Computed values

Task: estimate the r²SCAN+rVV10 result for the (001) CuC4N2H4Cl2 surface [C2/m, monoclinic] (top layer Cl, then 2 H, from the bulk band edges).
Answer: E_vac − E_CBM 5.7 eV